Ruddlesden-Popper Ba3Ti2O7, stress-free, space group Fmm2 | r²SCAN+rVV10 (remark: not checked against measurements) | normalised weight w_O at the valence band edge: 0.98 | Ti contribution to the conduction band minimum: 0.90 | O contribution to the conduction band minimum: 0.08
bare Rh(111) slab, surface Rh atom (bonded to 9 Rh, and to Cl and Nb of the adsorbate; 0.1 Å above the adsorbate-free surface's top heavy atom; one of 2 alike) beside reacted NbCl5 (split into Cl4Nb (on Rh) and Cl (on Rh)), surface coverage 1.01 nm⁻² | PBEsol ΔSCF on r²SCAN+rVV10 geometries (remark: its lab check passed, but had no case like this; other products may be lower) | Rh 3d5/2 binding energy (referenced to the Fermi level, calibrated to one measured line): 306.95 eV | Rh 3d5/2 CLS relative to the substrate component: -0.27 eV
CSn3Zr5 (space group P63/mcm, #193), r2SCAN lattice parameters and atomic positions | r²SCAN+SOC | average Fermi velocity: 3.04 ×10⁵ m/s
Al3Ti (space group I4/mmm, #139), bound C–vacancy pair, with the vacancy on the Al site,, the lowest of the inequivalent Al sites, C next to 2 Ti and 3 Al, including the vacancy's formation, C taken from diamond, removed Al referred to the pure element | r²SCAN+rVV10 on rescaled r²SCAN geometries (remark: not checked against measurements) | E_sol (no ZPE): 2.44 eV
gas-phase reaction Ga(iBu)Cl2 → GaCl2 + iBu | a collision-limit estimate on ωB97M(2)//PBE0-D3(BJ) (remark: not checked against measurements) | log10 of the upper-bound first-order rate constant (s⁻¹) in the high-pressure limit at 200 °C: -14.4 | log10 of the upper-bound first-order rate constant (s⁻¹) in the high-pressure limit at 300 °C: -8.4 | log10 of the upper-bound first-order rate constant (s⁻¹) in the high-pressure limit at 400 °C: -4.1
Si(100)-(2×1), with one H on each dimer atom, etch step (*Si)2(*SiH)SiF + HCl(g) → (*Si)(*SiH)SiClF + *SiH (HCl breaking the Si-Si back bond), 1.18 nm² cell | transition-state theory on rev-vdW-DF2//r²SCAN+rVV10 (remark: r2SCAN+rVV10 missed its lab check on barriers) | log10(rate/s⁻¹) per free site, from the gas at 1 Torr and 25 °C: -13.4 | log10(rate/s⁻¹) per free site, from the gas at 1 Torr and 250 °C: -6.3 | log10(rate/s⁻¹) per free site, from the gas at 1 Torr and 600 °C: -2.4 | log10 k (k in s⁻¹) at 25 °C, starting from the adsorbed state: -7.6 | log10 k (k in s⁻¹) at 250 °C, starting from the adsorbed state: 0.9
a-Al2O3 with an OH site density of 7.2 sites/nm², reaction O-H* + HfCpCl3 → O-Hf(C5H5)Cl2* + HCl (HfCpCl3 = trichloro(cyclopentadienyl)hafnium), in-plane cell area 1.11 nm², pressure of the gas 10 Pa | transition-state theory on HSE06-D3(BJ)//r²SCAN+rVV10 (remark: r2SCAN+rVV10 missed its lab check on sticking probabilities; a higher saddle may lie on the way; a lower path may exist; one patch of a glass that a learned potential made; other bonds change too; the slab has a lower form; with estimated vibrations) | common logarithm of the rate coefficient for the reverse process (per second) at 250 °C: 9.9 | lg of the reactive collision probability at the surface at 250 °C: 0.0
a Ga dangling bond (backed by two As and one O) near the interface of Al2O3 on Ga-terminated GaAs(001), 0.5 Å into the GaAs from interface 2, the lower cation-terminated (001) face of GaAs against Al2O3 | HSE (remark: one site in one model) | spin-only total magnetic moment of the supercell, charge state 0: 1 Bohr magnetons | nearest-neighbor distance of the Ga atom, to O, charge state 0: 1.912 angstrom | IAO-based partial atomic charge on Ga at total charge 0: 0.29 e | maximum on-site spin moment from Hirshfeld partitioning, on Ga, charge state 0: 0.47 Bohr magnetons
amorphous InGaZnO_x (In/Ga/Zn molar ratio 3/1/2), O atom (bonded to 1 In and 2 Ga at 1.84 to 2.12 Å), defect-free, melt-quenched sample 6 | LAK on r²SCAN geometries (remark: such values missed their lab check; a learned potential made the glass) | ¹⁷O quadrupole coupling constant (C_Q): 4.83 MHz
atomic F adsorbed on bare hexagonal La2O3(0001), coverage of 0.83 nm⁻² | RPBE-D3//r²SCAN+rVV10 (remark: not checked against measurements) | adsorption energy, defined as E(adsorbate/surface) − E(surface) − E(free adsorbate): -2.78 eV | Ead referenced to 0.5 F2: -1.80 eV
the reaction CH2C(C)CHC* → CH2CCHC* + C* on Ru(0001) | harmonic transition-state theory on RPBE//rev-vdW-DF2 | log10 of the forward rate coefficient in s⁻¹ at 200 °C: -2.4 | log10 of the forward rate coefficient in s⁻¹ at 300 °C: 0.4 | log10 of the forward rate coefficient in s⁻¹ at 400 °C: 2.3 | lg(k_rev/s⁻¹) at 300 °C, site-normalised, unit coverages: 1.3
Nb⁻ production from gas-phase NbI by electron attachment with I atom loss | ωB97M-V//ωB97X-D3(BJ) (remark: not checked against measurements; includes a large, rough spin-orbit shift; an atom's spin-orbit lowering may be too small) | thermochemical threshold at 0 K: 2.40 eV
cyclo[C(CH2CH3)CH2CH2CH2CHCH] adsorbed on Mo(321) | rev-vdW-DF2 | net QTAIM charge on the adsorbate: -0.69 e | work function change upon adsorption at one adsorbate per 1.11 nm²: -0.73 eV | upper end of the adsorbate's harmonic vibrational spectrum: 3033 cm^-1
gas-phase reaction C6H5NH2 + Si(CH3)(OSiH3)3 → CH4 + Si(OSiH3)3(NHC6H5), second reactant: a molecular model of a methyl; surface modeled: a low-k organosilicate | PBE0-D3(BJ)//ωB97X-D3(BJ) (remark: not checked against measurements) | enthalpy of reaction at 298 K: -67.7 kJ mol⁻¹
reaction Ru(tmm)(CO)2* → Ru(tmm)(CO)* + CO* on Al-terminated RuAl(100), tmm: trimethylenemethane | r²SCAN+rVV10//rev-vdW-DF2 (remark: the same calculation in rev-vdW-DF2 missed its lab check; a bond is so stretched that an adsorbate may be little more than its pieces; the barrier may be far too high, as the path may not begin at the reactant's lowest pose) | energy barrier for the surface reaction from the adsorbed initial state: 1.43 eV
N3≡Si• dangling bond near the Si3N4/Al0.25Ga0.75N polar-face interfaces, depth 5.1 Å in a-Si3N4 from interface 2 with the N face (000-1) of Al0.25Ga0.75N | HSE (remark: one site in one model) | spin-only total magnetic moment of the supercell, charge state 0: 1 Bohr magnetons | nearest-neighbor distance of the Si atom, to N, charge state 0: 1.697 angstrom | IAO-based partial atomic charge on Si at total charge 0: 1.09 e | maximum on-site spin moment from Hirshfeld partitioning, on Si, charge state 0: 0.57 Bohr magnetons
aqueous conversion of [MoF(OH)3(H2O)2] (distorted octahedral, triplet) to [MoOF(OH)(H2O)2] (square pyramidal, singlet), stoichiometry completed with H₂O(l) | PBE0-D3(BJ)/SMD//B3LYP-D4 with no outer waters (remark: not checked against measurements) | change in standard Gibbs free energy at 25 °C: 35.1 kJ mol⁻¹
L12 Ir3Ta (space group Pm-3m, #221) | RPBE (remark: not checked against measurements) | product of bulk resistivity and electron mean free path, ρ₀λ, for constant mean free path: 13.6 ×10⁻¹⁶ Ω m²
TiN(001)/a-Al2O3/TiN(001) MIM structure with 5.2 added oxygen atoms per nm², N atom (bonded to 5 Ti at 2.09 to 2.26 Å and 1 Al at 2.11 Å; in the electrode's outer plane) in a stack | LAK ΔSCF on r²SCAN geometries (remark: atoms' shifts narrowly missed their lab check; one small model of the interface; the stack has a lower, rebuilt form) | N 1s binding energy relative to the Fermi level, calibrated to one measured line: 396.51 eV | relative N 1s binding energy (mean line inside the electrode set to zero): -0.73 eV
substitutional N at the O site in a-InGaZnO with In:Ga:Zn = 1:3:2, O site, original bond lengths Ga–O 1.79 Å, Zn–O 1.94 and 2.10 Å, In–O 2.41 Å | HSE (remark: a learned potential made the glass; not checked against measurements, and a related check on crystals missed; a single hole may be bound too weakly; one site in one model) | transition level ε(0/-1) measured down from the CBM: 1.03 eV | transition level ε(0/-1) measured from the VBM: 1.78 eV
Si2Ti (space group Fddd, #70), V_Ti-V_Si divacancy, a < b < c | RPBE (remark: not checked against measurements) | pairing energy for Si vacancy and Ti vacancy (isolated defects minus complex): 0.48 eV
vacancy of Se in free-standing monolayer WSe2 (2H) under 2% biaxial compression | r²SCAN+rVV10 (remark: such values missed their lab check) | transition level ε(0/-1) measured from the VBM: 1.59 eV | transition level ε(0/-1) measured down from the CBM: 0.18 eV | charge-state transition energy E(0/-1) on the absolute vacuum scale: -3.68 eV
bixbyite In2O3 (space group Ia-3, #206), Si substituting for In next to N substituting for O, charge 0, C1 symmetry, local vibrational mode: the 3rd highest of 7 found about its light atoms | r²SCAN (remark: the structure may be metastable in r2SCAN) | modal KE fraction (nearby O, higher value of 2): 0.27 | mode kinetic energy fraction on the defect Si: 0.23 | squared amplitude of the normalized mass-weighted eigenvector on a nearby O atom (smaller value of 2 such atoms): 0.12 | kinetic energy distribution (KED) fraction for the more strongly contributing of 2 O atoms located 1.72 Å from the defect Si: 0.10 | fractional contribution to the mode's kinetic energy from the smaller contributor of 2 oxygen atoms 1.72 Å from the defect's silicon: 0.07 | squared amplitude of the normalised mass-weighted eigenvector on one O atom at a distance of 1.71 Å from the defect Si: 0.05
CH2CCH2 surface species on tetragonal MoSi2(110) with Mo and Si in the outermost layer | detailed balance with unit sticking on RPBE//rev-vdW-DF2 (remark: the same calculation in rev-vdW-DF2 missed its lab check on binding energies) | common logarithm of the desorption rate coefficient k_des in s⁻¹ at 200 °C: 3.9 | common logarithm of the desorption rate coefficient k_des in s⁻¹ at 300 °C: 6.3 | common logarithm of the desorption rate coefficient k_des in s⁻¹ at 400 °C: 8.0
aqueous conversion of [Ce(OH)3(H2O)4]⁺ (pentagonal bipyramidal, singlet) to [Ce(OH)3(H2O)3]⁺ (octahedral, singlet), stoichiometry completed with H₂O(l) | ωB97M-V/SMD//B3LYP-D4 with no outer waters (remark: not checked against measurements) | change in standard Gibbs free energy at 25 °C: -1.3 kJ mol⁻¹
the gas-phase dissociative electron attachment e⁻ + CoI → Co + I⁻ | r²SCAN-D4//ωB97X-D3(BJ) (remark: not checked against measurements) | thermochemical threshold at 0 K: -0.21 eV
ion-pair production in the gas phase (e + LaCl3(OH2) → H2O⁺ + LaCl3⁻ + e) | CCSD(T)//ωB97X-D3(BJ) (remark: not checked against measurements) | thermochemical threshold at 0 K: 12.05 eV
amorphous In-Ga-Zn oxide (In:Ga:Zn = 4:1:1), O atom (bonded to 3 In and 1 Zn; 3.83 Å from the defect) at interstitial H (charge -1; as H on metal; nearest metals In at 1.7 Å, In at 2.1 Å, In at 3.1 Å, Ga at 3.2 Å and Ga at 3.4 Å) | HSE06 on r²SCAN geometries (remark: such values missed their lab check; a learned potential made the glass; usually not the lowest form at this charge) | ¹⁷O quadrupole coupling constant (C_Q): 5.40 MHz
amorphous InGaZnO_x (In/Ga/Zn molar ratio 5/1/3), In atom (bonded to 6 O at 2.06 to 2.29 Å), defect-free, melt-quenched sample 4 | HSE06 on r²SCAN geometries (remark: such values missed their lab check, which had only other elements; a learned potential made the glass; the sign means little, as η is near 1) | QCC C_Q for In-115: -183 MHz
amorphous InGaZnO_x (In/Ga/Zn molar ratio 2/1/2), 91 O atoms, defect-free, melt-quenched sample 1 | r²SCAN (remark: not checked against measurements; a learned potential made the glass) | standard deviation of the initial-state O 1s core-level shift across atoms: 0.31 eV | lowest initial-state O 1s core-level shift (CLS) with respect to the mean binding energy: -0.81 eV | largest upward shift of the O 1s core-level binding energy from its site-averaged value (initial-state model): 1.14 eV
chlorinated m-HfO2(-111) with Cl coverages of 2.3 nm⁻² terminal and 6.9 nm⁻² bridging, etch step *HfCl3 + HF(g) → *HfCl3-F + H (on 1 O) (HF splitting its H-F bond), simulation cell with a 1.31 nm² cross-section parallel to the surface | rev-vdW-DF2//r²SCAN+rVV10 (remark: not checked against measurements; includes the strain of a crowded layer) | pre-reaction adsorption energy, negative for a bound state: -0.32 eV | reaction energy from the separated reactants to the product: 0.41 eV | net energy change ΔE from infinitely separated reactants to the lowest-energy product structure found for the same dissociation (whether or not bonded as in the equation): -0.28 eV
HfO2 (orthorhombic, (100) orientation) on Al2O3 (amorphous), O atom (bonded to 3 Al at 1.79 to 1.96 Å; 4.6 Å into the amorphous Al2O3 from the interface) in a stack | r²SCAN ΔSCF on HSE06 geometries (remark: atoms' shifts narrowly missed their lab check; one small model of the interface; the band offset between the layers probably has the wrong sign) | ΔBE(O 1s) vs. the o-HfO2 interior mean: 0.66 eV